First-principles data

We ran r2SCAN+rVV10 on a short-circuited IrO2(100)/Hf0.5Zr0.5O2(001)/IrO2(100) capacitor with a polar Pca2_1 film and O-terminated electrodes (8 cation planes thick, ordered alloy, rutile IrO2 strained to fit the film, abrupt single-domain model, polarization counted from cubic fluorite, with 1/2 O removed and 1/2 F added for each outermost cation at its top interface, polarized away from the top interface) (remark: not checked against measurements) and found that its ratio of the out-of-plane polarization in the middle of the film to that of the bulk is 74 %.
We ran r2SCAN+rVV10 on a shorted capacitor of wurtzite Al0.75Y0.25N (0001) between B-ended ZrB2(0001) electrodes (8 cation planes thick, ordered alloy with zigzag chains of the rarer cation, AlB2-type ZrB2 strained to fit the film, abrupt single-domain model) (remark: not checked against measurements; the electrode is strained by up to 5.6%) and found that its ratio of the out-of-plane polarization in the middle of the film to that of the bulk is 104 %.
We ran r2SCAN+rVV10 on a shorted capacitor of polar (Pca21) Hf0.5Zr0.5O2 (001) between O-ended RuO2(100) electrodes (8 cation planes thick, ordered alloy, rutile RuO2 strained to fit the film, abrupt single-domain model, polarization counted from cubic fluorite, with 1/2 O added for each outermost cation at its top interface, polarized away from the top interface) (remark: not checked against measurements; the film became distorted at an interface) and found that its ratio of the out-of-plane polarization in the middle of the film to that of the bulk is 56 %.
We ran r2SCAN+rVV10 on a polar Pca2_1 Hf0.5Zr0.5O2(001) slab between the (0001) faces of two titanium electrodes shorted together (single-domain ordered-alloy slab with 8 cation planes, hexagonal close-packed titanium strained to match it, abrupt contacts, P = 0 for cubic fluorite) (remark: not checked against measurements; the film became distorted at an interface) and found that its ratio of the out-of-plane polarization in the middle of the film to that of the bulk is 92 %.
When a P4mm PbZr0.5Ti0.5O3(001) slab between two SrO-terminated SrVO3(001) electrodes held at the same potential (17 cation planes, (Zr,Ti)O2 outer planes, ordered alloy, electrodes of cubic perovskite SrVO3 strained to the film lattice, abrupt interfaces and one polar domain) is calculated with r2SCAN+rVV10 (remark: not checked against measurements; carriers spilled into the film in r2SCAN+rVV10, so barriers and fields reflect a pinned band edge, not the interface), the ratio of the out-of-plane polarization in the middle of the film to that of the bulk is 81 %.
We ran r2SCAN+rVV10 on a short-circuited TaC(110)/wurtzite AlN(0001)/TaC(110) capacitor (sharp-interface monodomain model, 8 cation planes, TaC (NaCl prototype, Fm-3m) strained to the film's in-plane cell) (remark: not checked against measurements; an electrode reconstructed) and found that its ratio of the out-of-plane polarization in the middle of the film to that of the bulk is 100 %.
When a short-circuited VN(111)/Al0.86Sc0.14N(0001)/VN(111) capacitor with a wurtzite film and N-terminated electrodes (thickness = 8 cation planes, lower-concentration cation in ordered zigzag chains, misfit strain applied to the rock-salt VN electrodes, abrupt interfaces and a single domain assumed) is calculated with r2SCAN+rVV10 (remark: not checked against measurements; an electrode reconstructed), the ratio of the out-of-plane polarization in the middle of the film to that of the bulk is 100 %.
When a shorted capacitor of wurtzite Al0.75Y0.25N (0001) between Zr(0001) electrodes (8 cation planes thick, ordered alloy with zigzag chains of the rarer cation, hcp Zr strained to fit the film, single domain) is calculated with r2SCAN+rVV10 (remark: not checked against measurements; an interface reacted; a band edge is near the Fermi level in r2SCAN+rVV10, so carriers may spill into the film), the ratio of the out-of-plane polarization in the middle of the film to that of the bulk is 104 %.